crystal; symmetry; system; method; remark; result
Ba2CaO3; P-3m1; interstitial F; the study of a defect (r2SCAN, against HSE06's band edges, with one trapped carrier's self-interaction removed); -; "defect formation energy E_f (EF at midgap, most favorable chemical potentials) 1.52 eV; mid-gap formation enthalpy ΔHf of the F interstitial (Δμ_F = 0 relative to the element) -2.54 eV"
tungsten trioxide(111) surface; P4/nmm; -; DFT-r2SCAN; -; specific surface energy 0.6 J/m2
Sr6Nb2O11; P1; -; G0W0 with spin-orbit coupling; -; calculated band gap 5.7 eV
thorium titanate(101) surface; C2/c; -; DFT-r2SCAN; -; specific surface energy 1.0 J/m2
NbMnCo4; F-43m; -; DFT-r2SCAN; -; net spin moment 1.5 μB per atom
Hf2RhIn; P4/mmm; -; DFT-r2SCAN; the magnetic order is undecided; "largest atomic magnetic moment 0.16 μB; saturation magnetisation μ_0M_s 0.09 T; magnitude of the spin polarization at the Fermi level 4 %; magnetic energy difference ΔE = E_other − EFM (lowest-energy other order) 3 meV per magnetic atom"
Zr7N8(-212) surface; P-1; -; DFT-r2SCAN; on (−212), O next to Zr, H to N; r2SCAN dissociative adsorption energy of H2O (adjacent fragments) -1.67 eV
ZrBeB; P-6m2; (10-11) surface; BEEF-vdW, on RPBE's structures; -; "adsorption energy ΔE_H calculated with the BEEF-vdW functional -1.25 eV; E_ads of OH (BEEF-vdW) -2.46 eV; BEEF-vdW adsorption energy difference E_ads(H) − E_ads(OH) 1.21 eV"
LuAsSe; Pnma; -; DFT-r2SCAN; -; cell volume per atom 21 Å³/atom
MgMo2O4; F-43m; spin-restricted; r2SCAN+U; -; density 5.95 g/cm^3
Nb5N6; P63/mcm; -; DFT-r2SCAN; -; ΔHf -1.3 eV atom⁻¹
Mg16Zn16SeS31; Imm2; -; r2SCANh; -; ΔHf -1.3 eV atom⁻¹
Ti8V24BC7; Pm; spin-restricted; DFT-r2SCAN; -; "density 5.83 g/cm^3; cohesive energy (E_coh) 5.54 eV atom⁻¹; DOS(EF) 0.743 per eV per atom"
Mg2CdTeSe2; Cmc21; -; the study of doping limits (r2SCAN+rVV10, against HSE06's band edges); -; "n-type pinning energy below the CBM -0.08 eV; p-type Fermi-level pinning energy above the valence-band maximum 0.13 eV; max(n-type doping limit below CBM, p-type doping limit above VBM) 0.13 eV"
ZrSI; Pmmn; -; r2SCAN+rVV10; -; exfoliation energy (E_exf) 16.6 meV/Å^2
Ta3MoCo2(110) surface; Fmm2; spin-restricted; DFT-r2SCAN; -; specific surface energy 3.1 J/m2
Ba15SrO4F24; Cm; -; PBE0; -; cell volume per atom 21 Å³/atom
In6Se7; P21/m; -; DFT-r2SCAN; -; ΔHf -0.6 eV atom⁻¹
MAX-phase Ti2GeC(10-10) surface; -; -; DFT-r2SCAN; -; E_ads(H) from r2SCAN 0.07 eV
K2Pt(CN)4; Pccn; -; DD-r2SCANH with spin-orbit coupling; -; bandgap difference (lowest direct − fundamental, DD-r2SCANH) 0.03 eV
Ti16Fe15Bi; Fm-3m; -; DFT-r2SCAN; -; "G-modulus 49 GPa; modulus of elasticity 129 GPa"
Cu2HgSiTe2Se2(100) surface; C2; -; r2SCAN+rVV10; -; ionization energy 4.8 eV
SrLaAgS3; C2/m; -; DFT-r2SCAN; -; "density 4.74 g/cm^3; decomposition energy (negative if stable) 41 meV per atom; cohesive energy (E_coh) 4.78 eV atom⁻¹"
Tl2SrTe2; R-3m; -; r2SCAN+rVV10; -; net spin moment 0.0 μB per atom
Fe15Pt40Bi; P1; -; DFT-r2SCAN; -; bulk modulus B0 223 GPa
BiIn2Te4; I4/m; -; r2SCAN+rVV10; -; "density 6.30 g/cm^3; decomposition energy (negative if stable) 78 meV per atom; cohesive energy (E_coh) 2.85 eV atom⁻¹"
GdMoO4F; P21/c; -; r2SCAN+U; -; cell volume per atom 14 Å³/atom
Mn5Co6Al; Cmmm; -; DFT-r2SCAN; -; mean energy for a set of vacant lattice sites 1.97 eV
monoclinic zinc diarsenide(100) surface; -; -; DFT-r2SCAN; -; r2SCAN molecular adsorption energy of H2 -0.06 eV
CuAl8W7O32; C2; -; r2SCAN+U; the magnetic order is undecided; "largest atomic magnetic moment 0.68 μB; saturation magnetisation μ_0M_s 0.02 T; magnetic energy difference ΔE = E_other − EFM (lowest-energy other order) -1 meV per magnetic atom"
Ga4Al2O9; P-3c1; face: (0 0 1); a learned potential, on slabs that it relaxed and DFT didn't; -; "average surface energy of the equilibrium crystal shape from slabs relaxed with a machine-learned potential rather than DFT 1.73 J/m2; area fraction of the dominant facet family in the Wulff shape (MLIP-relaxed slabs, no DFT relaxation) 42 %; flatness of the equilibrium crystal shape from slabs relaxed with a machine-learning potential rather than DFT 1.26; elongation of the Wulff polyhedron based on surface slabs relaxed by a machine-learned force field instead of DFT 1; sphericity of the equilibrium crystal shape from slabs relaxed with a machine-learning potential rather than DFT 0.94; proportion of the equilibrium habit covered by {001} faces, based on MLP-relaxed slabs without DFT re-relaxation 24.2 %"
HoFe4Al8; I4/mmm; -; DFT-r2SCAN; -; cell volume per atom 15 Å³/atom